{"formula": "ZnInGaO4", "sg": "R3m, #160", "case": "Sb replacing Zn (SbZn), ordered model, charge +3", "xc": "r²SCAN", "distance from Sb to O (the 3 nearest O) [Å]": 1.91, "stretching force constant between Sb and O (the 3 nearest O) [eV/Å²]": 20.6, "distance from Sb to O (the 4th nearest O) [Å]": 1.93, "stretching force constant between Sb and O (the 4th nearest O) [eV/Å²]": 17.1, "distance from Sb to O (the 5th nearest O) [Å]": 2.20, "stretching force constant between Sb and O (the 5th nearest O) [eV/Å²]": 1.2}